First-principles data

When an ordered monolayer of the phosphonic acid C4H11O3P (R-PO(OH)2 → RPO3H* + H*, R = butyl, H* on a surface anion) on clean (0001) facet of α-phase Al2O3 (surface density 5.11 molecules per nm², 1 in each cell) is calculated with rev-vdW-DF2 (remark: this kind of calculation missed its lab check; such tilts were far too large; protons moved, so the layer isn't quite the equation's product; includes a rearrangement of the surface), the tail-group tilt (from surface normal) is 39 °.